Calculated properties

HLE16 predicts that BaBeAsH (space group #156) has an average high-frequency dielectric constant of 7.918, an isotropically averaged refractive index n(λ → ∞) of 2.814 and a Δn (n_e − n_o) of -0.232.
GGA-PBEsol gives zinc metasilicate (ZnSiO3) (space group #72) an average high-frequency dielectric constant of 2.723 and an isotropically averaged refractive index n(λ → ∞) of 1.650. In the lab, ZnSiO3 (amorphous) shows a refractive index of 1.65 (at 589 nm).